Computed values

Within OFR2, Mn2BeAl (space group F-43m) is found to have a crystallographic density Dx of 5.81 g/cc and a N(EF) of 0.48 per eV per atom. MoF4 (space group R-3) was studied in r2SCAN+U+rVV10, where its crystallographic density Dx equals 3.59 g/cc and its formation energy with respect to competing phases equals 58 meV/atom. Sc3TiMnP5 (space group P4/nmm) was studied in r2SCAN+rVV10, where its crystallographic density Dx equals 3.39 g/cc, its formation energy with respect to competing phases equals 237 meV/atom, its E_coh per atom equals 5.05 eV/atom and its N(EF) equals 0.32 per eV per atom. Within DFT (r2SCAN), LaYCrO6 (space group P4/nmm) is found to have a crystallographic density Dx of 4.29 g/cc, a formation energy with respect to competing phases of 212 meV/atom and an E_coh per atom of 5.99 eV/atom. Ho8Os6Ir18B5 (space group Pm-3m) was studied in DFT (r2SCAN), where its crystallographic density Dx equals 17.82 g/cc, its formation energy with respect to competing phases equals 144 meV/atom and its N(EF) equals 0.41 per eV per atom. Within r2SCAN+rVV10, Co3Bi (space group P2_1/c) is found to have a crystallographic density Dx of 9.66 g/cc, a formation energy with respect to competing phases of 43 meV/atom, an E_coh per atom of 4.34 eV/atom and a N(EF) of 0.53 per eV per atom. CaF2 (space group P6/mmm) was studied in DFT (r2SCAN), where its crystallographic density Dx equals 2.90 g/cc, its formation energy with respect to competing phases equals 286 meV/atom and its E_coh per atom equals 5.24 eV/atom. Measurements on CaF2 (Fm-3m) find a cohesive energy of 370 kcal/mol (total bonding energy per mole of formula units). Measurements on CaF2 (cubic, Fm-3m) find a density of 3.18 g/cm³ (293 K). Within r2SCAN+rVV10, Zn2GaSbN4 (space group Pc) is found to have a crystallographic density Dx of 6.36 g/cc, a formation energy with respect to competing phases of -1 meV/atom and an E_coh per atom of 3.77 eV/atom. ZrTiMn2Ge2 (space group P-62m) was studied in DFT (r2SCAN), where its crystallographic density Dx equals 6.72 g/cc, its formation energy with respect to competing phases equals 7 meV/atom, its E_coh per atom equals 4.74 eV/atom and its N(EF) equals 0.39 per eV per atom. Pb2ZrO5 (space group P2_1/c) was studied in r2SCAN+rVV10, where its crystallographic density Dx equals 8.52 g/cc, its formation energy with respect to competing phases equals 58 meV/atom and its E_coh per atom equals 5.39 eV/atom. Y2MgC2 (space group I4/mmm) was studied in DFT (r2SCAN), where its crystallographic density Dx equals 4.17 g/cc, its E_coh per atom equals 5.24 eV/atom and its N(EF) equals 0.412 per eV per atom. Within DFT (r2SCAN), NaMnSe2 (space group Fd-3m) is found to have a crystallographic density Dx of 4.63 g/cc, a formation energy with respect to competing phases of 26 meV/atom, an E_coh per atom of 3.32 eV/atom and a N(EF) of 0.54 per eV per atom. Within DFT (r2SCAN), Zr2VSi (space group Pbcm) is found to have a crystallographic density Dx of 6.00 g/cc, a formation energy with respect to competing phases of 37 meV/atom, an E_coh per atom of 5.76 eV/atom and a N(EF) of 0.61 per eV per atom. Within r2SCAN+rVV10, WRh3As5 (space group C2/m) is found to have a crystallographic density Dx of 9.38 g/cc, a formation energy with respect to competing phases of 164 meV/atom, an E_coh per atom of 4.92 eV/atom and a N(EF) of 0.36 per eV per atom. CoMn2O5(OH) (space group Pmn2_1) was studied in DFT (r2SCAN), where its crystallographic density Dx equals 5.36 g/cc, its formation energy with respect to competing phases equals 15 meV/atom and its E_coh per atom equals 4.74 eV/atom. La2V5Sb3 (space group Amm2) was studied in r2SCAN+rVV10, where its crystallographic density Dx equals 6.51 g/cc, its formation energy with respect to competing phases equals 202 meV/atom, its E_coh per atom equals 4.68 eV/atom and its N(EF) equals 0.61 per eV per atom. Ba3Ni2SeO9 (space group P3m1) was studied in r2SCAN+U, where its crystallographic density Dx equals 6.27 g/cc and its formation energy with respect to competing phases equals 40 meV/atom. Within DFT (r2SCAN), MgB2C (space group Amm2) is found to have a crystallographic density Dx of 2.53 g/cc, a formation energy with respect to competing phases of 137 meV/atom, an E_coh per atom of 5.50 eV/atom and a N(EF) of 0.14 per eV per atom. Within r2SCAN+rVV10, Tl2Sb2Te (space group R-3m) is found to have a crystallographic density Dx of 7.90 g/cc, an E_coh per atom of 2.72 eV/atom and a N(EF) of 0.098 per eV per atom. Within r2SCAN+U, TiSi2O5 (space group P1) is found to have a crystallographic density Dx of 2.68 g/cc and a formation energy with respect to competing phases of 80 meV/atom. LiAlCr4O6 (space group C222) was studied in r2SCAN+U, where its crystallographic density Dx equals 4.20 g/cc and its formation energy with respect to competing phases equals 84 meV/atom. Within r2SCAN+U, SrBiCoSbO6 (space group Pc) is found to have a crystallographic density Dx of 7.34 g/cc and a formation energy with respect to competing phases of 17 meV/atom. Within DFT (r2SCAN), SrSc3As3 (space group R3m) is found to have a crystallographic density Dx of 4.37 g/cc, a formation energy with respect to competing phases of 131 meV/atom, an E_coh per atom of 4.50 eV/atom and a N(EF) of 0.69 per eV per atom. Within r2SCAN+rVV10, Ag3SbO3 (space group R3c) is found to have a crystallographic density Dx of 8.03 g/cc, a formation energy with respect to competing phases of 204 meV/atom and an E_coh per atom of 3.63 eV/atom.